First-principles data

cubic YNi₄Pt in F-43m; r²SCAN; DOS(E_F) (with SOC) 1.00 per eV per atom; atomization energy per atom with SOC 4.95 eV atom⁻¹